r2SCAN+rVV10 predicts that a C atom (bonded to H and 2 C; one of 5 alike) of intact adsorbed PhSH on bare Cu(111) (coverage 1.14 per nm²) has a r(C-H) of 1.08 Å, a d_C-C of 1.39 Å and a vertical distance above the highest heavy atom of the adsorbate-free surface of 3.0 Å.

r2SCAN+rVV10 gives a C atom (bonded to 3 H and In) of intact adsorbed InMe3 on clean (101̄0) surface of AlN (surface coverage 1.08 nm⁻²) (remark: partly dissociated, with a bond stretched by over 18%; at best metastable, as a reacted form is lower) a r(C-H) of 1.09 Å, a r(C-In) of 2.15 Å and a vertical distance above the highest heavy atom of the adsorbate-free surface of 3.6 Å.

r2SCAN+rVV10 gives a C atom (in C13H17HfO; bonded to 3 H and C; one of 2 alike) of the adsorbed product of the step O-H* + Hf(MeCp)2Me(OMe) → O-Hf(MeCp)2(OMe)* + CH4 on hydroxylated monoclinic HfO2(-111), with 2.3 terminal OH and 2.3 bridging OH per nm² (coverage 0.76 per nm²) (remark: the product may have lower forms) a r(C-H) of 1.09 Å, a d_C-C of 1.49 Å and a vertical distance above the highest heavy atom of the adsorbate-free surface of 2.6 Å.

r2SCAN+rVV10 gives a C atom (bonded to H, 2 C and Ru; the higher in binding energy of 2 such; one of 4 alike) of gaseous bis(ethylcyclopentadienyl)ruthenium (Ru(EtCp)2) (isolated molecule) a r(C-H) of 1.08 Å, a d_C-C of 1.43 Å and a r(C-Ru) of 2.18 Å.

r2SCAN+rVV10 predicts that a C atom (bonded to 3 H and Ga) of gaseous methylgallium (GaMe) (molecule in vacuo) has a r(C-H) of 1.10 Å and a r(C-Ga) of 2.02 Å.

r2SCAN+rVV10 gives a C atom (in C3H9Si; bonded to 3 H and Si; one of 3 alike) of reacted SiMe3Cl (split into C3H9Si (on O) and Cl (on In)) on amorphous InGaZnO₄ with 6.9 OH groups/nm² (surface coverage 0.86 nm⁻²) (remark: one small patch, and a learned potential made the glass; the surface is metastable, as it has a lower form; other products may be lower) a r(C-H) of 1.09 Å, a r(C-Si) of 1.86 Å and a vertical distance above the highest heavy atom of the adsorbate-free surface of 2.9 Å.

r2SCAN+rVV10 predicts that a C atom (bonded to 2 H and 2 F) of intact adsorbed CH2F2 on amorphous Al₂O₃ with 7.2 OH groups/nm² (surface coverage 0.90 nm⁻²) (remark: one small patch, and a learned potential made the glass; the surface is metastable, as it has a lower form) has a r(C-H) of 1.09 Å, a smallest bond length d(C–F) of 1.35 Å, a longest C–F bond of 1.41 Å and a vertical distance above the highest heavy atom of the adsorbate-free surface of 0.9 Å.

r2SCAN+rVV10 predicts that a C atom (in CH3; bonded to 3 H, and to Si of the surface) of reacted AlMe3 (split into C2H7AlO (with OH from the slab, on O) and CH3 (on Si)) on Si(100)-(2×1), with one OH and one H on each dimer, and every OH on the same side of the row (coverage 0.85 per nm²) (remark: other products may be lower) has a r(C-H) of 1.09 Å, a carbon–silicon bond distance to the surface of 1.88 Å and a vertical distance above the highest heavy atom of the adsorbate-free surface of 0.3 Å.

r2SCAN+rVV10 predicts that a C atom (bonded to 3 H and C) of intact adsorbed EtSH on pristine rhodium (111) substrate (surface coverage 1.01 nm⁻²) (remark: at best metastable, as a reacted form is lower) has a r(C-H) of 1.09 Å, a d_C-C of 1.51 Å and a vertical distance above the highest heavy atom of the adsorbate-free surface of 3.7 Å.

r2SCAN+rVV10 predicts that a C atom (in C4H9AlO; bonded to 3 H and C; one of 2 alike) of the adsorbed product of the step O-AlMe(OiPr)* + H → O-Al(OiPr)(CH2)* + H2 (earlier: AlMe2(OiPr) monomer binds at O-H and loses Me as CH4) on α-cristobalite SiO2(101) with 4.9 single silanols per nm² (coverage 0.61 per nm²) (remark: the product may have lower forms) has a r(C-H) of 1.09 Å, a d_C-C of 1.52 Å and a vertical distance above the highest heavy atom of the adsorbate-free surface of 1.4 Å.

r2SCAN+rVV10 gives a C atom (bonded to H, 2 C and Ni; one of 2 alike) of intact adsorbed NiCp2 on bare RuAl(110) (coverage 1.00 per nm²) (remark: partly dissociated, with a bond stretched by over 18%) a r(C-H) of 1.09 Å, a shortest C–C bond length of 1.43 Å, a maximum C–C bond length of 1.45 Å, a r(C-Ni) of 2.01 Å and a vertical distance above the highest heavy atom of the adsorbate-free surface of 3.3 Å.

r2SCAN+rVV10 gives a C atom (bonded to H, 2 C and Ir; one of 6 alike) of intact adsorbed (1,3-cyclohexadiene)(methylcyclopentadienyl)iridium on pristine iridium (111) substrate (surface coverage 0.98 nm⁻²) (remark: partly dissociated, with a bond stretched by over 18%) a r(C-H) of 1.09 Å, a shortest C–C bond length of 1.43 Å, a maximum C–C bond length of 1.51 Å, a r(C-Ir) of 2.17 Å and a vertical distance above the highest heavy atom of the adsorbate-free surface of 3.9 Å.

r2SCAN+rVV10 gives a C atom (bonded to 3 H and C; one of 2 alike) of intact adsorbed acetone on Ru(0001)-(2×2) with 0.25 ML of O in hcp sites (surface coverage 0.99 nm⁻²) a r(C-H) of 1.09 Å, a d_C-C of 1.49 Å and a vertical distance above the highest heavy atom of the adsorbate-free surface of 2.2 Å.

r2SCAN+rVV10 gives a C atom (bonded to 3 H and C; one of 2 alike) of intact adsorbed acetylacetone (enol) on clean (110) surface of GaAs (surface coverage 0.74 nm⁻²) a r(C-H) of 1.09 Å, a d_C-C of 1.49 Å and a vertical distance above the highest heavy atom of the adsorbate-free surface of 2.3 Å.

r2SCAN+rVV10 predicts that a C atom (in C8H10O2Ru; bonded to 2 H, C and Ru; one of 2 alike) of the adsorbed product of the step Ru(dmbd)(CO)3 → Ru(dmbd)(CO)2* + CO* (dmbd = 2,3-dimethylbutadiene) on pristine tantalum (110) substrate (surface coverage 0.81 nm⁻²) (remark: the product may have lower forms) has a r(C-H) of 1.08 Å, a d_C-C of 1.42 Å, a r(C-Ru) of 2.26 Å and a vertical distance above the highest heavy atom of the adsorbate-free surface of 3.5 Å.

r2SCAN+rVV10 gives a C atom (bonded to H, 2 C and Zr; one of 5 alike) of intact adsorbed ZrCp(NMe2)3 on p(2×1)-O/Mo(110) (0.5 ML, threefold hollow) (surface coverage 0.89 nm⁻²) (remark: at best metastable, as a reacted form is lower) a r(C-H) of 1.08 Å, a shortest C–C bond length of 1.40 Å, a maximum C–C bond length of 1.42 Å, a r(C-Zr) of 2.60 Å and a vertical distance above the highest heavy atom of the adsorbate-free surface of 4.2 Å.

r2SCAN+rVV10 gives a C atom (in C2H5; bonded to 2 H and C, and to Si of the surface) of reacted ZnEt2 (split into C2H5Zn (on Ge) and C2H5 (on Si)) on H/Si₀.₅Ge₀.₅(100)-(2×1) with two H per dimer, one on each atom (surface coverage 0.82 nm⁻²) (remark: one random arrangement of the alloy; other products may be lower) a r(C-H) of 1.10 Å, a d_C-C of 1.53 Å, a carbon–silicon bond distance to the surface of 1.89 Å and a vertical distance above the highest heavy atom of the adsorbate-free surface of 1.7 Å.

r2SCAN+rVV10 gives a C atom (in C5H13O2Si; bonded to 3 H and O; 3.2 Å above the adsorbate-free surface's top heavy atom) of the adsorbed product of the step N-H* + Si(nPr)(OMe)3 → N-Si(nPr)(OMe)2* + MeOH on β-Si₃N₄ (0001) with surface densities of 6.0 nm⁻² for NH₂ and 6.0 nm⁻² for NH (surface coverage 0.67 nm⁻²) (remark: the product may have lower forms) a r(C-H) of 1.09 Å and a r(C-O) of 1.42 Å.

DFT (r2SCAN) predicts that a native C interstitial paired with H at an interstitial site (Cᵢ–Hᵢ) in 4H-CSi (polytype 4H, total charge Q = +1, local symmetry Cs) has a length of the defect's C-H bond of 1.092 Å and a net integrated spin magnetization of 0 μ_B.

r2SCAN+rVV10 predicts that a C atom (in C3H9Si; bonded to 3 H and Si; one of 3 alike) of the adsorbed product of the step O-H* + SiMe3(NMe2) → O-SiMe3* + HNMe2 on OH/H-terminated Ge(100)-(2×1) (one of each per dimer, all OH on the same side of the dimer row) (surface coverage 0.78 nm⁻²) (remark: the product may have lower forms) has a r(C-H) of 1.09 Å, a r(C-Si) of 1.86 Å and a vertical distance above the highest heavy atom of the adsorbate-free surface of 1.6 Å.

r2SCAN+rVV10 predicts that a C atom (bonded to H and 2 C; one of 5 alike) of intact adsorbed aniline on hydroxyl-covered monoclinic ZrO₂(1̄11) with a bridging OH density of 4.5 × 10¹⁴ cm⁻² (surface coverage 0.75 nm⁻²) (remark: a bond of the surface opens) has a r(C-H) of 1.08 Å, a shortest C–C bond length of 1.39 Å, a maximum C–C bond length of 1.40 Å and a vertical distance above the highest heavy atom of the adsorbate-free surface of 1.8 Å.

r2SCAN+rVV10 gives a C atom (bonded to H, 2 C and Ru; C-C 1.43 to 1.51 Å, C-Ru 2.22 Å; one of 2 alike) of gaseous tricarbonyl(1,3-cyclohexadiene)ruthenium (Ru(chd)(CO)3) (molecule in vacuo) a r(C-H) of 1.09 Å.

r2SCAN+rVV10 predicts that a C atom (bonded to 3 H and C) of gaseous (ethyldimethylamine)trihydridoaluminium (AlH3(NEtMe2)) (molecule in vacuo) has a r(C-H) of 1.09 Å and a d_C-C of 1.51 Å.

r2SCAN+rVV10 gives a C atom (in C3H9Si; bonded to 3 H and Si; one of 3 alike) of the adsorbed product of the step O-H* + SiMe3(NMe2) → O-SiMe3* + HNMe2 on hydroxylated rutile SnO2(110), with 4.7 terminal OH and 4.7 bridging OH per nm² (surface coverage 0.78 nm⁻²) (remark: the product may have lower forms) a r(C-H) of 1.09 Å, a r(C-Si) of 1.87 Å and a vertical distance above the highest heavy atom of the adsorbate-free surface of 2.4 Å.